Computed values

Crystal  Symmetry  Theory  Result
GeSb3  R-3m, no. 166  r²SCAN+rVV10  C11 94.1 GPa; C12 39.2 GPa; C13 19.4 GPa; C33 38.4 GPa; C44 3.8 GPa; C14 -0.4 GPa
Ca4AlTi3Si4O19F  P-1, no. 2  r²SCAN shifted to the HSE06 gap  refractive index at 589 nm at 47° to the c axis 1.86; refractive index at 589 nm at 43° to the c axis 1.87; RI at 589 nm (along b) 2.00
ZrAuZn2  Cmcm, no. 63  DFT (r2SCAN)  K_0 126 GPa
LaYAl  P-6m2, no. 187  DFT (r2SCAN)  C11 90.3 GPa; C12 41.5 GPa; C13 22.3 GPa; C33 75.2 GPa; C44 33.5 GPa